In2SeS in P-6m2 by rev-vdW-DF2 => elastic tensor component C13 12.25 GPa, elastic tensor component C33 34.00 GPa, elastic tensor component C44 8.73 GPa, Poisson's ratio (Voigt–Reuss–Hill average) 0.273
tetragonal intermetallic BaScAu in P4/nmm, No. 129 by PBEsol => formation energy per atom -0.52 eV atom⁻¹
cubic intermetallic HfCoNi₄ in F4̄3m, No. 216, V_{Co}× defect, supercell size: 24 atoms by LDA => density of states within about 0.4 eV of the Fermi energy 1.276 states/eV per atom, spin polarisation in the vicinity of the Fermi level -38.09 %, net μ_spin per cell 5.839 μB, maximum atom-resolved spin moment 1.383 μB
Li3Bi in Cmcm by SevenNet-l3i5 (machine-learned potential) => cell volume per atom 21.3 Å³/atom
hexagonal intermetallic Mg₅ZnGa₂ in P6₃/mmc, No. 194, Au_{Mg} defect (4-fold site), substituted fraction x = 1/30 by AM05 => density of states within about 0.4 eV of the Fermi energy 0.291 states/eV per atom
tetragonal intermetallic FePd₂Zn in P4/mmm, No. 123 by PBEsol => polycrystalline longitudinal elastic wave velocity v_l 5.243 km s⁻¹, aggregate shear-wave velocity V_S 2.729 km s⁻¹, Debye temperature from elastic constants 382.0 K
tetragonal SrSe₃ (strontium selenide) in P4̄2₁m, No. 113 by r²SCAN+rVV10 => optical absorption threshold at 10 per micron 2.226 eV, reflectivity R(λ = 589 nm) 32.98 %, n at 589 nm 3.660, optical constant k at λ = 589 nm 0.360, n at 193 nm 1.978, optical constant k at λ = 193 nm 1.619
hexagonal Hf₆GaSb₂ (hafnium gallium antimonide) in P6̄2m, No. 189 by MACE-MPA-0 (machine-learned potential) => lowest zone-center optical phonon frequency (negative if imaginary) 63.80 cm-1
trigonal V₂SnO₆ (vanadium tin oxide) in P3̄1m, No. 162, Liᵢ× defect, 27-atom supercell, elemental reference states by PBEsol => defect formation energy -1.25 eV
tetragonal intermetallic Mg₅In₄Ga in P4/mmm, No. 123, V_{Mg}× defect (site 3 of 3), 40-atom supercell, elemental reference states by r2SCAN => defect formation energy 0.58 eV
trigonal Ga₃Ge₂O₁₄Pb₃Sb in P321, No. 150, Cu_{Pb} defect, substituted fraction x = 1/6 by r2SCAN => substitutional energy 2.63 eV
orthorhombic InPoRb(001) in Cmcm, No. 63, 8.3 Å thick film by r2SCAN => ionisation energy 3.63 eV
orthorhombic Mg₂GeO₄ (magnesium orthogermanate) in Pbam, No. 55 by HSE06 => unit-cell parameter a 5.060 Å, lattice parameter b 9.234 Å, c 2.897 Å, crystallographic density D_x 4.545 g/cm^3, average distance from each atom to its closest neighbor 1.930 Å, closest atom–atom distance 1.878 Å [expt.: Mg2GeO4 (olivine, Pnma): density = 4.018 g/cm³ (298 K)]
GdIr2Si2 in I4/mmm by r2SCAN (remark: not the ground state) => density of states within about 0.2 eV of the Fermi energy 0.302 states/eV per atom, spin polarisation in the vicinity of the Fermi level 6.46 %, maximum atom-resolved spin moment 7.107 μB
tetragonal intermetallic La₅Cu₄Zn in P4/mmm, No. 123 by PBEsol => lowest zone-center optical phonon frequency (negative if imaginary) 30.81 cm-1
Mg2Sc3Ag in P4/mmm, neutral Mg vacancy, 24-atom cell, from the pure elements by OFR2 (remark: doubtful: it includes the strain energy of another functional's geometry) => defect formation energy 1.89 eV